DFT results

GGA-PBE gives Hf<sub>2</sub>ZnGa<sub>5</sub> (P4/mmm, No. 123) an E<sub>form</sub> of -0.36 eV per atom.